Calculated properties

formula & space group & method & remark & highest zone-center phonon frequency [cm-1] \\
\hline
Zn5MgS5Te & P3m1, No. 156 & MACE-MPA-0 (machine-learned potential) & without LO-TO splitting & 347 \\